Calculated properties

[PBE+D3(BJ)] Zr2SSeTe2 (P3m1), +4.5% shear strain between [11-20] and [1-100]: mean NN distance = 2.695 Å, shortest Te nearest-neighbour distance = 2.879 Å, largest Te–ligand distance in the first coordination shell = 2.940 Å